DFT results

[LDA on r2SCAN+rVV10 geometries] freestanding (001)-oriented HfO₂ thin film 8 cation layers thick, cut from the ferroelectric orthorhombic Pca2_1 phase, bare surfaces, in-plane lattice vectors optimized, as-cleaved areas, polar c-axis, faces assigned from the as-cleaved polarization (remark: not checked against measurements): energy of the crystal that it was cut from relative to the bulk monoclinic (P21/c) phase = 48.6 meV per cation
[r2SCAN+rVV10] unsupported 6-cation-layer ZrO₂ (001) slab cleaved from the tetragonal P42/nmc phase, hkl in the 3.6 × 3.6 × 5.2 Å cell setting, 1 H₂O/26 Å² adsorbed on each face (remark: not checked against measurements): energy of the crystal that it was cut from relative to the bulk monoclinic (P21/c) phase = 60.9 meV per cation
[r2SCAN+rVV10] Pbcn Hf₀.₅Zr₀.₅O₂ (101) slab in vacuum (3 cation layers), clean slab, Hf and Zr on alternating planes, indexed to a 4.9 × 5.7 × 5.2 Å bulk cell (remark: not checked against measurements): energy of the crystal that it was cut from relative to the bulk monoclinic (P21/c) phase = 131.9 meV per cation